First-principles data

MACE-MPA-0 (machine-learned potential) gives FePtNi₂ (No. 25) an average volume per atom of 12.5 Å3/atom. LDA gives TiClF (No. 194) a formation energy of -2.12 eV atom⁻¹. vdW-DF2 predicts that YRhAs (I41md) has an average volume per atom of 22.0 Å3/atom. LDA predicts that a sheet of BiSbSTe2 has a computed VBM–CBM gap of 1.10 eV. LDA gives a freestanding sheet of BiSbSe₂Te (bilayer, parallel stacking, Se over Te) an electron affinity (EA) of 5.09 eV. PBE gives InAlSbAs (Pm) (1 + 1 superlattice) a mass density of 4.724 g/cc, an average nearest-neighbor distance of 2.612 angstrom, a lattice parameter a of 7.587 angstrom, a lattice parameter b of 4.377 angstrom, a cell parameter along the c axis of 7.598 angstrom and an interaxial angle β in the conventional cell of 109.4 deg. PBE predicts that a freestanding sheet of SrPbPI (bilayer, one layer rotated by 180°, Pb directly above Sr) has a computed VBM–CBM gap of 0.00 eV. LDA predicts that GaAlP₂ (No. 26) has a directional harmonic mean hole mass ⟨1/m_h*⟩⁻¹ of 0.345 m_e. LDA gives a sheet of MoSeTe (remark: doubtful) an electron affinity (EA) of 4.39 eV. PBEsol gives α-Zr (P63/mmc) a DOS near E_F (about ±0.4 eV) of 1.136 states/eV per atom. r2SCAN gives WTeO₆ (No. 148) (superlattice with 1/1 periodicity) a computed VBM–CBM gap of 2.30 eV. GFN1-xTB (tight binding) gives Mo₂W₂S₄Se₃Te (No. 6) (superlattice with 2/2 periodicity) (remark: doubtful: it relaxed to a cell whose proportions differ from the given one's by over 8%) a directional harmonic mean hole mass ⟨1/m_h*⟩⁻¹ of 2.026 m_e. PBE+D3 predicts that a freestanding sheet of BiSbTe₃ (2L, θ = 180°, Te aligned over a deeper Te atom) (remark: doubtful) has an ionization potential of 4.86 eV. PBE predicts that CoNiCu₂Al₄ (No. 123) (superlattice with 2/2 periodicity) has a degree of spin polarisation around E_F of -1.45 %. PET-OMat-S (machine-learned potential) gives Ni₂SeS (No. 160) (superlattice with 1/1 periodicity) an average volume per atom of 14.9 Å3/atom. SevenNet-l3i5 (machine-learned potential) predicts that LaScTaNbO₈ (No. 1) (superlattice with 2/2 periodicity) has a formation energy of -3.07 eV atom⁻¹. PBE predicts that PtAu (No. 123) (superlattice with 3/3 periodicity) has a mass density of 19.44 g/cc, an average nearest-neighbor distance of 2.818 angstrom, a lattice parameter a of 2.838 angstrom, a cell parameter along the c axis of 12.47 angstrom, an average bond length from Pt to its 12 closest atoms of 2.834 angstrom and an average bond length from Au to its 12 closest atoms of 2.911 angstrom. MACE-MPA-0+D3(BJ) (machine-learned potential) predicts that In₃Ga₃P₅As (No. 8) (superlattice with 1/1 periodicity) has a formation energy of -0.26 eV atom⁻¹. SCAN gives SnPbGeSi (No. 25) (superlattice with 1/1 periodicity) (remark: doubtful: it includes the strain energy of another functional's geometry) a formation energy of 0.24 eV atom⁻¹. HSE06 predicts that a freestanding sheet of WSeTe (180°-twisted bilayer with Se in the hollow position) has a computed VBM–CBM gap of 1.30 eV. PBE+D3(BJ) predicts that BeBrCl (Pccm) (2 + 2 superlattice) has an average volume per atom of 24.3 Å3/atom. HSE06@PBE gives a freestanding sheet of Ga₂SeS (remark: doubtful) an ionization potential of 6.42 eV. PBE+D4 predicts that Mg₂LiAu (No. 225) (superlattice with 1/1 periodicity) has a DOS near E_F (about ±0.4 eV) of 0.324 states/eV per atom. PET-MAD-S 1.6 (machine-learned potential) predicts that GaBIn₂P₄ (No. 115) (superlattice with 1/1 periodicity) has an average volume per atom of 20.3 Å3/atom.